Calculated properties

| compound | case | functional | remark | 10 eV total electron ionisation (EI) cross-section [Å²] | 12 eV total electron ionisation (EI) cross-section [Å²] | 15 eV total electron ionisation (EI) cross-section [Å²] | 20 eV total electron ionisation (EI) cross-section [Å²] | 30 eV total electron ionisation (EI) cross-section [Å²] | 50 eV total electron ionisation (EI) cross-section [Å²] |
|---|---|---|---|---|---|---|---|---|---|
| gaseous MnMe2 | name: dimethylmanganese | binary-encounter-Bethe (BEB) theory on Hartree-Fock orbitals with an ωB97M-V threshold | not checked against measurements; its ionization threshold is unsure; Hartree-Fock's electronic state may differ from DFT's | 0.143 | 0.621 | 1.70 | 4.00 | 7.04 | 9.38 |
| gaseous InMe2(hfac) | name: (hexafluoroacetylacetonato)dimethylindium | binary-encounter-Bethe (BEB) theory on Hartree-Fock orbitals with an ωB97M-V threshold | not checked against measurements | 0.0694 | 0.459 | 1.48 | 4.76 | 11.9 | 19.9 |
| gaseous CuCl(py) | name: chloro(pyridine)copper | binary-encounter-Bethe (BEB) theory on Hartree-Fock orbitals with an ωB97M-V threshold | not checked against measurements; its ionization threshold is unsure; Hartree-Fock's electronic state may differ from DFT's | 0.472 | 1.40 | 3.15 | 6.19 | 11.2 | 16.0 |
| gaseous Ga(NCO)2 | name: bis(isocyanato)gallium | binary-encounter-Bethe (BEB) theory on Hartree-Fock orbitals with an ωB97M-V threshold | not checked against measurements | 0.0659 | 0.223 | 1.00 | 2.64 | 5.88 | 9.03 |
| gaseous IrO(OH)2 | name: dihydroxooxoiridium | binary-encounter-Bethe (BEB) theory on Hartree-Fock orbitals with an ωB97M-V threshold | not checked against measurements; Hartree-Fock's electronic state may differ from DFT's | 0.0183 | 0.155 | 0.761 | 2.38 | 5.35 | 8.15 |
| gaseous CoMe(CO)2 | name: dicarbonyl(methyl)cobalt | binary-encounter-Bethe (BEB) theory on Hartree-Fock orbitals with an ωB97M-V threshold | not checked against measurements; its ionization threshold is unsure; Hartree-Fock's electronic state may differ from DFT's | 0.174 | 0.554 | 1.27 | 2.93 | 6.16 | 9.33 |
| gaseous NiCl2(AsH3) | name: (arsine)dichloronickel | binary-encounter-Bethe (BEB) theory on Hartree-Fock orbitals with an ωB97M-V threshold | not checked against measurements; its ionization threshold is unsure; Hartree-Fock's electronic state may differ from DFT's | 0.0110 | 0.234 | 1.90 | 5.20 | 9.53 | 13.0 |
| gaseous SiCl2(AsH3) | name: (arsine)dichlorosilicon | binary-encounter-Bethe (BEB) theory on Hartree-Fock orbitals with an ωB97M-V threshold | not checked against measurements | 0.358 | 0.965 | 2.81 | 6.54 | 11.2 | 14.4 |
| gaseous SnClBr | name: bromochlorotin | binary-encounter-Bethe (BEB) theory on Hartree-Fock orbitals with an ωB97M-V threshold | not checked against measurements | 0.0196 | 0.592 | 2.50 | 5.50 | 8.92 | 11.1 |
| gaseous P(tBu)Cl2 | name: (tert-butyl)dichlorophosphine | binary-encounter-Bethe (BEB) theory on Hartree-Fock orbitals with an ωB97M-V threshold | not checked against measurements | 0.142 | 0.533 | 2.17 | 6.59 | 13.1 | 18.4 |
| gaseous Al(iPr)3 | name: triisopropylaluminium | binary-encounter-Bethe (BEB) theory on Hartree-Fock orbitals with an ωB97M-V threshold | not checked against measurements | 0.629 | 1.43 | 3.88 | 10.2 | 19.4 | 26.8 |
| gaseous RuOBr | name: bromooxoruthenium | binary-encounter-Bethe (BEB) theory on Hartree-Fock orbitals with an ωB97M-V threshold | not checked against measurements; its ionization threshold is unsure; Hartree-Fock's electronic state may differ from DFT's; a ground state's spin is unsure | 0.0348 | 0.513 | 1.79 | 3.99 | 6.89 | 9.19 |
| gaseous Ta(OMe)5 | name: pentamethoxotantalum | binary-encounter-Bethe (BEB) theory on Hartree-Fock orbitals with an ωB97M-V threshold | not checked against measurements; Hartree-Fock's electronic state may differ from DFT's | 0.0576 | 0.496 | 2.35 | 6.94 | 15.0 | 22.6 |
| gaseous CFCl2 | name: dichlorofluoromethyl radical | binary-encounter-Bethe (BEB) theory on Hartree-Fock orbitals with an ωB97M-V threshold | not checked against measurements | 0.0611 | 0.204 | 0.748 | 2.36 | 5.01 | 7.48 |
| gaseous LaEtCl2 | name: dichloro(ethyl)lanthanum | binary-encounter-Bethe (BEB) theory on Hartree-Fock orbitals with an ωB97M-V threshold | not checked against measurements; Hartree-Fock's electronic state may differ from DFT's | 0.278 | 0.786 | 3.19 | 7.20 | 12.3 | 16.4 |
| gaseous CrF | name: chromium monofluoride | binary-encounter-Bethe (BEB) theory on Hartree-Fock orbitals with an ωB97M-V threshold | not checked against measurements; Hartree-Fock's electronic state may differ from DFT's | 0.328 | 0.635 | 1.03 | 1.93 | 3.15 | 4.13 |
| gaseous TaI5 | name: tantalum pentaiodide | binary-encounter-Bethe (BEB) theory on Hartree-Fock orbitals with an ωB97M-V threshold | not checked against measurements; its ionization threshold is unsure; Hartree-Fock's electronic state may differ from DFT's | 0.718 | 3.30 | 8.98 | 16.9 | 25.2 | 29.6 |
| gaseous PtBr2(CO) | name: dibromo(carbonyl)platinum | binary-encounter-Bethe (BEB) theory on Hartree-Fock orbitals with an ωB97M-V threshold | not checked against measurements; Hartree-Fock's electronic state may differ from DFT's | 0.0571 | 0.648 | 2.64 | 5.99 | 10.6 | 14.2 |
| gaseous AlMe2I | name: iododimethylaluminium | binary-encounter-Bethe (BEB) theory on Hartree-Fock orbitals with an ωB97M-V threshold | not checked against measurements | 0.141 | 1.16 | 3.10 | 6.78 | 11.1 | 14.0 |
| gaseous BMe3(NCMe) | name: (acetonitrile)trimethylboron | binary-encounter-Bethe (BEB) theory on Hartree-Fock orbitals with an ωB97M-V threshold | not checked against measurements | 0.229 | 0.876 | 2.52 | 6.43 | 12.2 | 16.9 |
| gaseous Ti(vinyl)4 | name: tetravinyltitanium | binary-encounter-Bethe (BEB) theory on Hartree-Fock orbitals with an ωB97M-V threshold | not checked against measurements; Hartree-Fock's electronic state may differ from DFT's | 0.117 | 1.43 | 4.17 | 9.05 | 16.3 | 22.0 |
| gaseous LiCp | name: (cyclopentadienyl)lithium | binary-encounter-Bethe (BEB) theory on Hartree-Fock orbitals with an ωB97M-V threshold | not checked against measurements | 0.975 | 1.91 | 3.36 | 6.06 | 9.87 | 12.8 |
| gaseous TiFCl | name: chlorofluorotitanium | binary-encounter-Bethe (BEB) theory on Hartree-Fock orbitals with an ωB97M-V threshold | not checked against measurements; Hartree-Fock's electronic state may differ from DFT's | 0.124 | 0.259 | 1.09 | 2.73 | 4.98 | 6.85 |
| gaseous IrHCl3 | name: trichlorohydridoiridium | binary-encounter-Bethe (BEB) theory on Hartree-Fock orbitals with an ωB97M-V threshold | not checked against measurements; its ionization threshold is unsure; Hartree-Fock's electronic state may differ from DFT's | 0.0204 | 0.186 | 1.39 | 4.64 | 9.25 | 13.1 |
| gaseous Si(iPr)Cl2 | name: dichloro(isopropyl)silicon | binary-encounter-Bethe (BEB) theory on Hartree-Fock orbitals with an ωB97M-V threshold | not checked against measurements | 0.277 | 0.559 | 1.99 | 5.94 | 11.5 | 16.1 |
| gaseous AlMe3(OH2) | name: aquatrimethylaluminium | binary-encounter-Bethe (BEB) theory on Hartree-Fock orbitals with an ωB97M-V threshold | not checked against measurements | 0.154 | 0.774 | 2.27 | 5.72 | 10.5 | 14.1 |
| gaseous CoBr(CO)3 | name: bromotricarbonylcobalt | binary-encounter-Bethe (BEB) theory on Hartree-Fock orbitals with an ωB97M-V threshold | not checked against measurements; Hartree-Fock's electronic state may differ from DFT's; a ground state's spin is unsure | 0.0677 | 0.811 | 2.17 | 4.29 | 8.36 | 12.2 |
| gaseous SiH2(OSiH3) | name: dihydrido(siloxo)silicon | binary-encounter-Bethe (BEB) theory on Hartree-Fock orbitals with an ωB97M-V threshold | not checked against measurements | 0.276 | 0.552 | 1.44 | 3.51 | 6.57 | 8.77 |
| gaseous VMe3 | name: trimethylvanadium | binary-encounter-Bethe (BEB) theory on Hartree-Fock orbitals with an ωB97M-V threshold | not checked against measurements; Hartree-Fock's electronic state may differ from DFT's | 0.402 | 0.995 | 2.36 | 5.53 | 9.66 | 12.8 |
| gaseous SnMe3I | name: iodotrimethyltin | binary-encounter-Bethe (BEB) theory on Hartree-Fock orbitals with an ωB97M-V threshold | not checked against measurements | 0.558 | 1.90 | 4.30 | 8.77 | 14.3 | 18.1 |
| gaseous GaCl(OEt) | name: chloro(ethoxo)gallium | binary-encounter-Bethe (BEB) theory on Hartree-Fock orbitals with an ωB97M-V threshold | not checked against measurements | 0.123 | 0.318 | 1.47 | 4.17 | 8.12 | 11.6 |
| gaseous RuClBr2 | name: dibromochlororuthenium | binary-encounter-Bethe (BEB) theory on Hartree-Fock orbitals with an ωB97M-V threshold | not checked against measurements; Hartree-Fock's electronic state may differ from DFT's | 0.0319 | 0.340 | 2.25 | 5.91 | 10.5 | 14.0 |